DFT results

PBEsol (partly with r2SCAN force constants) + T-matrix and Boltzmann transport predicts that substitutional Ge on the C site (Ge_C) in 4H-silicon carbide (polytype 4H, site C_h, q = +1, unpaired electrons: 1, carrier scattering excluded, direction-averaged) (remark: the same calculation in r2SCAN missed its lab check on dopants that give free carriers; the defect's scattering is probably a little low; leaves out scattering by the defect's spin or reorientation; rough, as its electronic state depends on the k-points; sensitive to a small gap between the defect's levels) has a critical defect density nc for a 10% loss of lattice thermal conductivity (LTC) at 300 K of 1.2e+18 per cm³ and a critical defect density nc for a 50% loss of lattice thermal conductivity (LTC) at 300 K of 3.1e+19 per cm³.
LAK on r2SCAN geometries gives a Zn atom (bonded to 4 O; 3.90 Å from the defect) at an O vacancy (charge +2; the missing O was bonded to 3 In; nearest metals In at 1.9 Å, In at 2.1 Å, In at 2.6 Å, Zn at 2.9 Å and Zn at 3.3 Å) in amorphous In-Zn-O with In:Zn = 1:1 (remark: such values missed their lab check; a learned potential made the glass) a ⁶⁷Zn quadrupole coupling constant (C_Q) of 10.1 MHz.
r2SCAN on r2SCAN+rVV10 geometries gives a vacuum-separated HfO2 (112) slab containing 8 cation planes and constructed from the tetragonal structure (space group P42/nmc) (indices referred to a 3.6 × 3.6 × 5.2 Å cell, 3 O adsorbed as peroxide per 36 Å² surface cell on each side) (remark: not checked against measurements; it may have no barrier to the lower form; only metastable) an E_surf (mean of both faces, relative to the crystal and free O2 at 0 K) of 2.2 J/m2, an E_form from bulk monoclinic P21/c and free molecular O2 at 0 K of 782.6 meV per cation, an energy change on O2 uptake by the bare film to form peroxide, per oxygen atom added (negative if favored) of 0.306 eV and a vacuum-level difference ΔE_vac between the two sides (absolute value) of 0.01 eV.
r²SCAN gives substitutional Li on the Ga site complexed with substitutional F on the O site (Li_Ga–F_O) in monoclinic gallium oxide (charge-state-specific ground-state geometry) (remark: not checked against measurements) a relaxation volume in charge state 0 of 1.2 Å^3.
r2SCAN+rVV10 predicts that the reaction Si-N + H2O → Si-OH + H-N of one molecule with one Si-N bond in amorphous Si4O5N2 (at one 1.73 Å bond picked as typical, with the attacked Si bonded to 2 O and 2 N, and the leaving N to 3 Si at angles of 131° and 131° to the bond, before the molecule comes) (remark: a learned potential made the glass) has an attacked-Si Bader charge of 3.19 e and a Bader charge on the leaving N atom of -2.29 e.
transition-state theory on rev-vdW-DF2//r2SCAN+rVV10 gives the reaction N-H* + CoCp(CO)2 → N-Co(CO)2* + CpH (CoCp(CO)2 = dicarbonyl(cyclopentadienyl)cobalt) on a-Si3N4 slab terminated by NH2 (4.3 nm⁻²) and NH (4.3 nm⁻²) (1.16 nm² surface unit cell, gas-phase pressure of 10 Pa) (remark: this method missed its lab check on sticking probabilities; its edge-sharing tetrahedra may be unusually reactive; one patch of a glass that a learned potential made; the slab has a lower form; with estimated vibrations) a log10 of the forward rate constant from the adsorbed state (s⁻¹) at 250 °C of -5.0.
transition-state theory on HSE06-D3(BJ)//r2SCAN+rVV10 gives the reaction SnCl4(g) + H* → SnCl3* + HCl(g) (exchange with a surface group; the two bonds swap partners) at a surface Si atom at a step's edge on H-terminated Si(001)-(2×1) with nonrebonded SB steps (surface cell area 4.73 nm²) (remark: not checked against measurements) a log10 of the reaction rate per free site in s⁻¹ from the gas at 1 Torr and 400 °C of -6.2, a log10 of the reaction rate per free site in s⁻¹ from the gas at 1 Torr and 600 °C of -4.2, a log10 of the reaction rate per free site in s⁻¹ from the gas at 1 Torr and 800 °C of -2.9, a log10 of the reaction rate per free site in s⁻¹ from the gas at 1 Torr and 1000 °C of -2.0, a lg(k/s⁻¹), adsorbed state → TS, at 400 °C of 1.6 and a lg(k/s⁻¹), adsorbed state → TS, at 600 °C of 4.2.
r²SCAN gives an In atom (bonded to 6 O; 3.64 Å from the defect) at an O vacancy (charge +2; the missing O was bonded to 1 In and 2 Ga; nearest metals Ga at 2.1 Å, In at 2.2 Å, Ga at 2.4 Å, Zn at 3.0 Å and Ga at 3.0 Å) in non-crystalline InGaZnO4 formed by cooling at 270 kelvin per picosecond (remark: such values missed their lab check, which had only other elements; a learned potential made the glass; includes a lasting rearrangement of the glass) a ¹¹⁵In C_Q of 191 MHz and a quadrupole asymmetry parameter η of 0.80.
RPBE//rev-vdW-DF2 gives the reaction N2* → 2 N* on Mo(110) precovered with 7.1 NH per nm² (1.12 nm² cell) (remark: not checked against measurements; the layer has a lower arrangement that the search missed; the search may have missed a lower arrangement of the layer) an energy change of the surface reaction, each species adsorbed on its own of -1.93 eV.
PBE0-D3(BJ)//ωB97X-D3(BJ) (ωB97X-V for some structures) predicts that gas-phase abstraction from Ni(dmap)2 by atomic H to form Ni(CH3N(CH3)CHCH(CH3)O)(dmap) and H2 (dmap: 1-dimethylamino-2-propoxide) (remark: the same calculation in ωB97M-V missed its lab check on transition metals' reaction enthalpies; spin-contaminated) has a reaction enthalpy ΔHr (298 K) of -56.6 kJ mol⁻¹.
r2SCAN+rVV10 gives a vacuum-separated ZrO2 (112) slab containing 8 cation planes and constructed from the tetragonal structure (space group P42/nmc) (indexing cell 3.6 Å × 3.6 Å × 5.2 Å, HF uptake of 1 per 37 Å² per side) (remark: not checked against measurements; it may have no barrier to the lower form; only metastable) an average bond length in cation layer 1 from the surface (averaged over both surfaces) of 2.079 angstrom, an average bond length in cation layer 2 from the surface (averaged over both surfaces) of 2.118 angstrom, an average bond length in cation layer 3 from the surface (averaged over both surfaces) of 2.181 angstrom and an average bond length in cation layer 4 from the surface (averaged over both surfaces) of 2.150 angstrom.
r2SCAN+rVV10 gives one Li atom on free-standing monolayer h-BN with a four-atom hole (one N and its three neighbours) whose 6 rim atoms each carry one H (where it lands) (remark: this method missed its lab check) a normal distance to the central plane of the 2D layer of 2.34 angstrom.
scalar-relativistic PBE0 predicts that the isolated neutral Cl–Ru diatomic system (ΔE = E_pair − ΣE_atom, lowest electronic state identified) (remark: not checked against measurements) has a pair potential V(r) at r = 1.2 Å of 40.18 eV, a pair potential V(r) at r = 1.3 Å of 24.76 eV, a pair potential V(r) at r = 1.4 Å of 14.77 eV, a pair potential V(r) at r = 1.5 Å of 8.017 eV, a pair potential V(r) at r = 1.6 Å of 3.478 eV and a pair potential V(r) at r = 1.8 Å of -1.312 eV.
PBEsol + non-self-consistent spin-orbit coupling on rescaled r2SCAN geometries gives a free-standing 1.26 nm diameter [100] nanowire of molybdenum disilicide in No. 139 (periodic Mo10Si20 cell of 30 atoms, current parallel to the wire, at 300 K) (remark: not checked against measurements) a G_ball (ΔEF = -0.2 eV) of 7.87 G₀, a G_ball (ΔEF = -0.1 eV) of 6.86 G₀, a G_ball (ΔEF = +0.1 eV) of 6.62 G₀ and a G_ball (ΔEF = +0.2 eV) of 6.60 G₀.
RPBE gives Al occupying Sc sites at the coincidence-lattice interface of Al3Sc(111) against Ti-terminated TiN(111) (antisite coverage of 1 per 0.87 nm², lattice matching 1:4 (surface cells), θ = 0°, ε(TiN) = -3.4%, -3.4%) (remark: the same calculation in r2SCAN missed its lab check; an idealized interface, with no sites tried inside the TiN; the conductor would break within itself first) a Rice–Wang strengthening energy per antisite atom on the Al3Sc fracture surface (positive if strengthening, negative if embrittling) of 0.69 eV.
ωB97M-V without VV10//ωB97X-D3(BJ) predicts that gaseous [Cu(iPr-amd)]2 (name: (N,N'-diisopropylacetamidinato)copper dimer) (remark: not checked against measurements) has a mean static electronic polarisability of 41.2 Å^3.
scalar-relativistic Hartree-Fock gives the isolated neutral Cl–Pd diatomic system (lowest state found, impact parameter b = 0, vs. Ecm) (remark: not checked against measurements) a classical turning point at 1 eV of 1.796 angstrom, a classical turning point at 3 eV of 1.705 angstrom, a classical turning point at 10 eV of 1.520 angstrom, a classical turning point at 30 eV of 1.286 angstrom, a classical turning point at 100 eV of 1.016 angstrom and a classical turning point at 300 eV of 0.797 angstrom.
ωB97X-D3(BJ) gives gaseous Hf(CF3)(OMe)3⁺ (doublet, rearranged, cation of: trimethoxo(trifluoromethyl)hafnium) a q_Hirshfeld(Hf) of 0.83 e and an unpaired spin population on hafnium from Hirshfeld analysis of 0.01.
r2SCAN-D4/SMD//B3LYP-D4 predicts that the aqueous-phase attack of the HF2⁻ ion that cleaves the Si–N bond of Si(OH)3-NHSiH3 (a cluster representing silicon nitride) (microsolvated by 3 extra waters, 1 mol/L etchant, associative route, not the most favorable path found) (remark: this method missed its lab check; ωB97M-V's Si-N barriers are far below those from measured etch rates) has a Gibbs energy of activation at 25 °C taken as the largest increase from the reactants or any preceding minimum of 55.1 kJ mol⁻¹.
r²SCAN gives N on O's site in a stack of amorphous SiO2 between TiN(001) electrodes with 1.7 more O per nm² (interface #1, 9.7 Å from the electrode's outermost atomic layer, in amorphous SiO2, CN = 2 (Si), 8.6×10¹³/cm²) (remark: one site in one model; a level is partly filled, so the charge isn't a whole one) an electron transfer to the electrode from the defect (QTAIM/Bader), number of electrons of -0.36 and a net atomic charge of N from Bader analysis of -2.16 e.
transition-state theory on r2SCAN+rVV10 gives bis(cyclopentadienyl)cobalt adsorbed on a full inhibitor layer of (dimethylamino)trimethylsilane (bound by SiMe3(NMe2) + H* → SiC3H9* + C2H7N; 2.8 per nm²) on amorphous SiO2 with 4.1 OH per nm² (1.45 nm² cell) (remark: not checked against measurements; one patch of a glass that a learned potential made; the slab has a lower form; with estimated vibrations) an Ea(molecular desorption, 250 °C) in the Arrhenius rate law of 0.41 eV, a log10 of the pre-exponential for desorption of the adsorbed molecule without reaction, in s⁻¹, at 250 °C of 16.2, a common logarithm of k_des in s⁻¹ for the molecularly adsorbed species leaving intact at 150 °C of 11.3, a common logarithm of k_des in s⁻¹ for the molecularly adsorbed species leaving intact at 250 °C of 12.2 and a common logarithm of k_des in s⁻¹ for the molecularly adsorbed species leaving intact at 350 °C of 12.8.
LDA predicts that monoclinic (P21/c) Hf0.5Zr0.5O2 with Al on 6.25% of the cation sites and compensating vacancies on 1.56% of the O sites (clamped to the polar phase's (111) plane at +2% biaxial strain, in its own lowest orientation, one quasi-random Hf15Zr15Al2O63 cell) (remark: not checked against measurements) has a direction-averaged clamped-strain static permittivity of 19.8, an out-of-plane static dielectric constant (constant strain, long axis ~55° and twofold axis ~55° from the film normal, normal inside the obtuse angle) of 19.5, a mean optical dielectric constant of 5.19, an ε_min^S (static, smallest principal value) of 16.8, an ε2^S (static, ε1^S ≤ ε2^S ≤ ε3^S, principal values) of 20.3 and a maximum principal value of the clamped static dielectric tensor (constant strain) of 22.4.
HSE gives the Na interstitial (Na_i) in GeAsSe in No. 52 (remark: the carriers may be the host's own; a lower state may be missing; a further charge may be stable; this method missed its lab check) an only stable charge state q of 1 e.
optB88-vdW on rev-vdW-DF2 geometries predicts that an ordered monolayer of the phosphonic acid C12H27O3P (R-PO(OH)2 → RPO3H* + ½ H2, R = dodecyl) on pristine (111) facet of Ir (molecules packed at 4.49 per nm², 2 to a cell) (remark: not checked against measurements; noisy by about 0.05 eV) has a substrate workfunction (WF) before SAM deposition of 5.77 eV.
rev-vdW-DF2 gives CH3NC(CH3)O* → CH3C(O)NCH2* + H* on Rh(111) a C-H separation at the saddle point for the dissociating bond of 1.49 angstrom, an imaginary frequency of the transition state (magnitude, rigid slab) of 891 cm^-1, a net Bader charge on the adsorbate in the activated complex of -0.37 e and a zero-point energy correction to the forward activation energy of -0.16 eV.
r²SCAN predicts that aluminum nitride in No. 186 (hexagonal wurtzite, shear plane (11-20), shear direction [0001], cell otherwise free to deform) has a relative volume change at 1.4% shear strain of 0.0 %, a relative volume change at 3.5% shear strain of 0.0 %, a relative volume change at 7% shear strain of -0.1 %, a relative volume change at 10.5% shear strain of -0.2 %, a relative volume change at 14% shear strain of -0.3 % and a relative volume change at 17.5% shear strain of -0.5 %.
r²SCAN gives symmetric [1-100] tilt GB on the (11-22) plane in hcp Zr (remark: not checked against measurements) a bulk cleavage energy on the grain boundary planes of 3.72 J/m2.
harmonic transition-state theory on rev-vdW-DF2 predicts that the dissociation of adsorbed PO into adsorbed O and P on Al/Rh-terminated RhAl(110) (remark: this method missed its lab check on barriers) has a log10(kf/s⁻¹) at 200 °C of 7.1, a log10(kf/s⁻¹) at 300 °C of 8.1, a log10(kf/s⁻¹) at 400 °C of 8.8 and a log10 of the reverse rate coefficient in s⁻¹ per surface site at 300 °C, for unit coverages of the reacting species of 8.0.
HSE06 on r2SCAN geometries gives a Zn atom (bonded to 3 O and 1 H; to 4 O without the defect; 1.77 Å from the defect) at an O vacancy holding one H (charge +1; as H on metal; the missing O was bonded to 1 In, 1 Ga and 2 Zn; nearest metals Zn at 2.0 Å, Zn at 2.0 Å, In at 2.2 Å, Ga at 2.5 Å and Zn at 3.4 Å) in amorphous oxide with a metal composition of In:Ga:Zn = 1:1:2 (remark: such values missed their lab check; a learned potential made the glass) a ⁶⁷Zn quadrupole coupling constant (C_Q) of -24.5 MHz.
optB88-vdW on rev-vdW-DF2 geometries gives an ordered monolayer of the phosphonic acid C12H27O3P (R-PO(OH)2 → RPO3H* + H*, R = dodecyl, H* on a surface anion) on bare rutile TiO2(110) (molecules packed at 3.49 per nm², 2 to a cell) (remark: this kind of calculation missed its lab check; sensitive to the slab's thickness; such changes were mostly too negative; protons moved, so the layer isn't quite the equation's product) a work function shift ΔΦ on coating (vacuum-level step, excluding band bending) of -1.46 eV.
optB88-vdW//rev-vdW-DF2 predicts that AlI2 on Al/Sc-terminated Al3Sc(111) (remark: the same calculation in rev-vdW-DF2 missed its lab check) has an E_form (ref. Al(s), HI(g), H2(g)) of -3.57 eV.
a collision-limit estimate on ωB97M(2)//PBE0-D3(BJ) gives the gas-phase reaction SeMe(NMe2) → SeMe + NMe2 (remark: not checked against measurements) a log10 k∞ (s⁻¹), upper bound, 200 °C of -4.2, a log10 k∞ (s⁻¹), upper bound, 300 °C of -0.2 and a log10 k∞ (s⁻¹), upper bound, 400 °C of 2.6.